Q: What does PBEsol give for the (001) surface of rock-salt GeC (Fm-3m) (4.3 Å film) (remark: doubtful)?
A: The DOS near E_F (about ±0.2 eV) is 0.548 states/eV per atom.